First-principles data

| compound | case | theory | remark | result |
|---|---|---|---|---|
| bare α-Al2O3(1-102) slab | etch step CF3I(g) → CF3 (on 1 Al and 1 O) + I (on 2 Al) (CF3I breaking its C-I bond), 1.22 nm² slab model | r2SCAN+rVV10 | charges from the smooth valence density | Σq_Bader (gas-derived atoms, TS) -0.37 e; total QTAIM charge of the gas-derived atoms with the reaction products adsorbed -0.24 e |
| monoclinic HfO2(-111), bare | reaction TaCl5 → TaCl4* + Cl* (dissociative adsorption), lateral cell size 1.31 nm² | r2SCAN+rVV10 | charges from the smooth valence density | q_Bader of the atoms that came from the gas, at the transition state -0.26 e; combined Bader charge of the gas-phase-derived atoms in the adsorbed product state -0.37 e |